{"compound": "ordered Mg0.5Zn0.5Se", "space_group": "I-42d", "system": "(110) slab", "method": "r2SCAN", "surface energy per unit area [J/m2]": 0.48}
{"compound": "AgMoO2(AsO4)", "space_group": "Pnma", "system": "(011) slab", "method": "r2SCAN", "surface energy per unit area [J/m2]": 0.49}
{"compound": "LuScRu2", "space_group": "Fm-3m", "system": "(331) slab", "method": "PBEsol", "surface energy per unit area [J/m2]": 2.11}
{"compound": "L21 Ni2TiIn", "system": "(331) slab, no spin", "method": "PBEsol", "surface energy per unit area [J/m2]": 1.93}
{"compound": "HfIrCu", "space_group": "Cmcm", "system": "(100) slab", "method": "r2SCAN", "surface energy per unit area [J/m2]": 2.22}
{"compound": "V20GaSi4C7", "space_group": "Cmm2", "system": "(102) slab", "method": "r2SCAN", "surface energy per unit area [J/m2]": 2.73}
{"compound": "Ba2NpNbO6", "space_group": "C2/m", "system": "(111) slab", "method": "r2SCAN", "surface energy per unit area [J/m2]": 0.89}
{"compound": "HfNi4Pd", "space_group": "F-43m", "system": "(211) slab", "method": "r2SCAN", "surface energy per unit area [J/m2]": 2.44}
{"compound": "Li4Pr3Ge4", "space_group": "Immm", "system": "(010) slab", "method": "r2SCAN", "surface energy per unit area [J/m2]": 1.08}
{"compound": "Sm-type elemental gadolinium", "system": "(10-11) slab", "method": "r2SCAN", "surface energy per unit area [J/m2]": 0.90}
{"compound": "half-Heusler ZrRuSb", "system": "(331) slab", "method": "PBEsol", "surface energy per unit area [J/m2]": 1.58}
{"compound": "KPrTe2", "space_group": "R-3m", "system": "(0001) slab", "method": "r2SCAN+rVV10", "surface energy per unit area [J/m2]": 0.48}
{"compound": "L12-ordered NiPd3", "system": "(211) slab", "method": "r2SCAN", "surface energy per unit area [J/m2]": 1.71}
{"compound": "Cd7Al8SnSb8Te8", "space_group": "P1", "system": "(321) slab", "method": "r2SCAN", "surface energy per unit area [J/m2]": 0.37}
{"compound": "ThNiSn", "space_group": "F-43m", "system": "(210) slab, no spin", "method": "r2SCAN+rVV10", "surface energy per unit area [J/m2]": 1.71}
{"compound": "ThRu3C", "space_group": "Pm-3m", "system": "(100) slab", "method": "r2SCAN+rVV10", "surface energy per unit area [J/m2]": 2.50}
{"compound": "Ba15Cu32GeO32", "space_group": "I-4m2", "system": "(001) surface", "method": "r2SCAN", "surface energy per unit area [J/m2]": 0.78}
{"compound": "defect chalcopyrite zinc indium selenide", "system": "(101) slab", "method": "r2SCAN", "remark": "may be polar", "surface energy per unit area [J/m2]": 0.45}
{"compound": "germanium ditelluride", "space_group": "I4/mcm", "system": "(103) slab", "method": "r2SCAN+rVV10", "remark": "perhaps lowered by a distortion", "surface energy per unit area [J/m2]": 0.17}
{"compound": "β-plumbous oxide", "space_group": "Pbcm", "system": "(100) slab", "method": "r2SCAN+rVV10", "surface energy per unit area [J/m2]": 0.19}
{"compound": "BaPbTi2O6", "space_group": "Amm2", "system": "(010) surface", "method": "r2SCAN", "surface energy per unit area [J/m2]": 1.05}
{"compound": "ScNiAl", "space_group": "P-62m", "system": "(0001) slab, no spin", "method": "r2SCAN", "surface energy per unit area [J/m2]": 1.75}
{"compound": "Gd8Ga7BO24", "space_group": "P-1", "system": "(021) slab", "method": "r2SCAN", "remark": "perhaps lowered by a distortion", "surface energy per unit area [J/m2]": 1.04}
{"compound": "Y5W2O12", "space_group": "C2/m", "system": "(11-1) slab", "method": "r2SCAN+U", "surface energy per unit area [J/m2]": 1.30}
{"compound": "ScIn(BO3)2", "space_group": "R-3", "system": "(10-17) slab", "method": "r2SCAN", "surface energy per unit area [J/m2]": 1.19}
{"compound": "Tm4As3Se", "space_group": "I4/mmm", "system": "(100) slab", "method": "r2SCAN", "surface energy per unit area [J/m2]": 0.74}
{"compound": "Mn13Fe3", "space_group": "Amm2", "system": "(122) slab", "method": "r2SCAN", "surface energy per unit area [J/m2]": 1.86}
{"compound": "Ta2CoSi2", "space_group": "C2/m", "system": "(31-1) slab", "method": "r2SCAN", "surface energy per unit area [J/m2]": 2.27}
{"compound": "HfTi2", "space_group": "Cmcm", "system": "(311) surface", "method": "r2SCAN", "surface energy per unit area [J/m2]": 2.05}
{"compound": "MgGa2S4", "space_group": "Imma", "system": "(011) surface", "method": "r2SCAN", "remark": "perhaps lowered by a distortion", "surface energy per unit area [J/m2]": 0.24}
{"compound": "half-Heusler HfNiSn", "space_group": "F-43m", "system": "(110) surface, no spin", "method": "r2SCAN+rVV10", "surface energy per unit area [J/m2]": 2.35}
{"compound": "Ti3NbAl2", "space_group": "P-3m1", "system": "(10-11) surface", "method": "r2SCAN", "surface energy per unit area [J/m2]": 2.28}